## CaNbN2 in R-3m, No. 166, neutral nitrogen vacancy
r²SCAN with the RPA's correction results
V_N formation energy (RPA-corrected): 3.15 eV

## BaHfN2 in P4/nmm, No. 129, neutral nitrogen vacancy
r²SCAN with the RPA's correction results
V_N formation energy (RPA-corrected): 3.57 eV

## δ-titanium nitride, neutral nitrogen vacancy
r²SCAN with the RPA's correction results
V_N formation energy (RPA-corrected): 2.84 eV

## Co3CdN in Pm-3m, No. 221, neutral nitrogen vacancy
r²SCAN with the RPA's correction results
V_N formation energy (RPA-corrected): 1.79 eV

## YNbN2 in P63/mmc, No. 194, neutral nitrogen vacancy
r²SCAN with the RPA's correction results
V_N formation energy (RPA-corrected): 4.03 eV

## antiperovskite Sc3InN in Pm-3m, neutral N vacancy
r²SCAN with the RPA's correction results
V_N formation energy (RPA-corrected): 4.94 eV

## Ti4TaN4 in I4/m, neutral N vacancy
r²SCAN with the RPA's correction results
V_N formation energy (RPA-corrected): 3.42 eV

## HfMoN in P4/nmm, neutral N vacancy
r²SCAN with the RPA's correction results
V_N formation energy (RPA-corrected): 3.44 eV

## Zr7NbN8 in Fm-3m, neutral N vacancy
r²SCAN with the RPA's correction results
V_N formation energy (RPA-corrected): 3.19 eV

## AlTi7N8 in Fm-3m, No. 225, neutral nitrogen vacancy
r²SCAN with the RPA's correction results
V_N formation energy (RPA-corrected): 2.80 eV

## Sc3CdN in Pm-3m, No. 221, neutral nitrogen vacancy
r²SCAN with the RPA's correction results
V_N formation energy (RPA-corrected): 4.66 eV

## antiperovskite Ca3SbN, neutral nitrogen vacancy
r²SCAN with the RPA's correction results
V_N formation energy (RPA-corrected): 3.34 eV

## LaRuSiN in P4/nmm, No. 129, neutral nitrogen vacancy
r²SCAN with the RPA's correction results
V_N formation energy (RPA-corrected): 2.31 eV

## Ti7NbN8 in Fm-3m, No. 225, neutral nitrogen vacancy
r²SCAN with the RPA's correction results
V_N formation energy (RPA-corrected): 2.61 eV

## LiSr4B3N6 in Im-3m, No. 229, neutral nitrogen vacancy
r²SCAN with the RPA's correction results
V_N formation energy (RPA-corrected): 3.65 eV